crystal & space group & theory & calculated energy gap [eV] \\
\hline
K4ZnO2(O2) & C2/m & r2SCAN & 1.85 \\